First-principles data

When Ag₈SnTe₆ (space group Pmn2₁, #31) is calculated with r2SCAN+rVV10, the VBM-referenced center of mass of the occupied Te 5s partial DOS is -11.25 eV, the n(Te 5p) per atom summed over filled states is 4.6 and the VBM-referenced center of mass of the occupied Te 5p partial DOS is -2.70 eV. When CsYZnCl₆ (space group P312, #149) is calculated with r2SCAN+rVV10, the VBM-referenced center of mass of the occupied Cl 3p partial DOS is -1.10 eV. When KCmCl₄ (space group P1̄, #2) is calculated with r2SCAN+rVV10, the VBM-referenced center of mass of the occupied Cl 3p partial DOS is -1.33 eV. When RbLiZrTe₃ (space group P2₁/m, #11) is calculated with r2SCAN+rVV10, the VBM-referenced center of mass of the occupied Te 5p partial DOS is -2.04 eV. We ran r2SCAN+U+rVV10 on TlMn₂In₂Cl₇ (space group C2/m, #12) and found that its VBM-referenced center of mass of the occupied In 5s partial DOS is -1.86 eV, its n(In 5p) per atom summed over filled states is 0.7, its n(Cl 3p) per atom summed over filled states is 5.6 and its VBM-referenced center of mass of the occupied Cl 3p partial DOS is -2.62 eV. We ran r2SCAN+rVV10 on RbTlOsCl₆ (space group C2, #5) and found that its VBM-referenced center of mass of the occupied Os 5d partial DOS is -3.48 eV, its n(Cl 3p) per atom summed over filled states is 5.4 and its VBM-referenced center of mass of the occupied Cl 3p partial DOS is -3.29 eV. We ran r2SCAN+rVV10 on NaLiSnAs₂ (space group C2/m, #12) and found that its VBM-referenced center of mass of the occupied As 4p partial DOS is -2.04 eV. When Cs₂Bi₂SnS₆ (space group C2/m, #12) is calculated with r2SCAN+rVV10, the VBM-referenced center of mass of the occupied Sn 5s partial DOS is -7.88 eV, the n(Sn 5p) per atom summed over filled states is 2.0, the n(S 3p) per atom summed over filled states is 4.8 and the VBM-referenced center of mass of the occupied S 3p partial DOS is -2.05 eV. When SrYAuTe₃ (space group Pnma, #62) is calculated with r2SCAN+rVV10, the VBM-referenced center of mass of the occupied Te 5p partial DOS is -2.74 eV. We ran r2SCAN meta-GGA on GaTi₄Se₄S₄ (space group F4̄3m, #216) and found that its VBM-referenced center of mass of the occupied Se 4p partial DOS is -3.23 eV, its n(S 3p) per atom summed over filled states is 4.5 and its VBM-referenced center of mass of the occupied S 3p partial DOS is -3.59 eV. We ran r2SCAN+rVV10 on Cs2Pt3USe6 (space group Fmmm) and found that its VBM-referenced center of mass of the occupied U 5f partial DOS is -0.72 eV, its n(Se 4p) per atom summed over filled states is 4.5 and its VBM-referenced center of mass of the occupied Se 4p partial DOS is -3.23 eV. We ran r2SCAN+rVV10 on CsRb₂YBr₆ (space group P2₁/c, #14) and found that its VBM-referenced center of mass of the occupied Br 4p partial DOS is -0.89 eV. We ran r2SCAN+rVV10 on KPbGeBr5 (space group C2/c) and found that its VBM-referenced center of mass of the occupied Ge 4s partial DOS is -6.00 eV, its n(Ge 4p) per atom summed over filled states is 1.7, its n(Br 4p) per atom summed over filled states is 5.4 and its VBM-referenced center of mass of the occupied Br 4p partial DOS is -1.90 eV. When Cs₂HfTe₃ (space group Cmcm, #63) is calculated with r2SCAN+rVV10, the VBM-referenced center of mass of the occupied Te 5p partial DOS is -1.74 eV. When Tl₂AcSbTe₄ (space group P2/m, #10) is calculated with r2SCAN+rVV10, the VBM-referenced center of mass of the occupied Te 5p partial DOS is -2.30 eV. When CsK2MoS4 (space group Fmm2) is calculated with r2SCAN+rVV10, the VBM-referenced center of mass of the occupied S 3p partial DOS is -3.27 eV. We ran r2SCAN+rVV10 on K₂BaThS₄ (space group P2/m, #10) and found that its VBM-referenced center of mass of the occupied Th 5f partial DOS is -0.81 eV, its n(S 3p) per atom summed over filled states is 5.0 and its VBM-referenced center of mass of the occupied S 3p partial DOS is -1.13 eV. We ran r2SCAN+rVV10 on Ag₃BiSe₃ (space group R3c, #161) and found that its VBM-referenced center of mass of the occupied Se 4p partial DOS is -3.37 eV. When CuIn5Se8 (space group P-42m) is calculated with r2SCAN+rVV10, the VBM-referenced center of mass of the occupied Se 4p partial DOS is -3.00 eV. When RbPrTe4 (space group P4/nbm) is calculated with r2SCAN+rVV10, the VBM-referenced center of mass of the occupied Te 5p partial DOS is -2.80 eV. We ran r2SCAN+rVV10 on AgInSeS (space group I2₁2₁2₁, #24) and found that its VBM-referenced center of mass of the occupied Se 4p partial DOS is -2.72 eV, its n(S 3p) per atom summed over filled states is 4.8 and its VBM-referenced center of mass of the occupied S 3p partial DOS is -3.14 eV. We ran r2SCAN meta-GGA on Mn2SnS4 (space group Cmmm) and found that its VBM-referenced center of mass of the occupied S 3p partial DOS is -3.00 eV. We ran r2SCAN+rVV10 on KCmTe₄ (space group P4/nbm, #125) and found that its VBM-referenced center of mass of the occupied Te 5s partial DOS is -11.27 eV, its n(Te 5p) per atom summed over filled states is 4.4 and its VBM-referenced center of mass of the occupied Te 5p partial DOS is -2.82 eV. When Tl₂AgICl₄ (space group P2/m, #10) is calculated with r2SCAN+rVV10, the VBM-referenced center of mass of the occupied I 5p partial DOS is -1.99 eV, the n(Cl 3p) per atom summed over filled states is 5.4 and the VBM-referenced center of mass of the occupied Cl 3p partial DOS is -2.32 eV.